We ran GW (G0W0@PBEsol) on MgAl2SiO6 (space group P-3m1) and found that its computed band gap Eg is 4.0 eV.
We ran GW (G0W0@PBE) on BC2N (space group P2221) (+2% uniaxial strain along [001]) and found that its computed band gap Eg is 3.7 eV. Measurements on unstrained BC2N (phase not stated) find a band gap of 2.0 eV.